An O atom (bonded to 1 In, 2 Ga and 1 Zn; to 1 In and 2 Ga without the defect; 3.12 Å from the defect) at interstitial H (charge +1; as a hydroxyl; nearest metals Zn at 2.6 Å, In at 2.7 Å, In at 2.8 Å, Ga at 3.2 Å and Ga at 3.2 Å) in low-density amorphous InGaZnO4 (5.53 g/cm³) was studied in LAK on r2SCAN geometries (remark: such values missed their lab check; a learned potential made the glass; includes a lasting rearrangement of the glass), where its NQCC C_Q for ¹⁷O equals 4.19 MHz.